DFT results

| compound | symmetry | theory | remark | result |
|---|---|---|---|---|
| ordered Mg0.5Cd0.5S | I-42d, No. 122 | HSE06+BSE | - | refractive index at 589 nm with excitons 2.436 |
| Ge2N2O | Cmc21, No. 36 | r2SCAN0+SOC | - | calculated smallest direct gap 5.798 eV |
| Ba2CdTe2F2 | P-4m2, No. 115 | HLE17 | - | electron effective mass 0.35 m_e |
| Sc4CuRuAg4 | Cmmm, No. 65 | PET-OMat-S (machine-learned potential) | doubtful: the cell and its end members may not have kept one structure | energy of mixing from Sc2RuAg2 and Sc2CuAg2 in the I4/mmm structure 5.646 meV/atom |
| Ba2ZnWO6 | Fm-3m | HSE06 | - | calculated smallest direct gap 4.638 eV |
| LaZnIn2 | P4/mmm, No. 123 | TPSS | - | density of states within about 0.2 eV of the Fermi level 0.436 states/eV per atom; mean Fermi velocity 6.575 10⁵ m/s |
| LaAuN | P4/nmm, No. 129 | PET-MAD-S 1.6 (machine-learned potential) | - | volume 18 Å³/atom |
| CaZrSi2O7 | C2, No. 5 | r2SCAN+D3(BJ) | - | static dielectric constant 11 |